DFT results

amorphous InGaZnO4, O atom (neighbours Ga at 1.89 Å (which has 4 O), In at 2.12 Å (6 O), Zn at 2.17 Å (4 O), In at 2.19 Å (5 O); 2.78 Å from the defect) at an O vacancy (charge 0; the missing O was bonded to 1 In, 1 Ga and 2 Zn; nearest metals In at 1.7 Å, Zn at 1.9 Å, Zn at 2.1 Å, Ga at 2.6 Å and In at 3.3 Å) by r2SCAN (remark: such values missed their lab check; a learned potential made the glass) => quadrupole coupling C_Q of ¹⁷O -2.86 MHz, field-gradient asymmetry η 0.24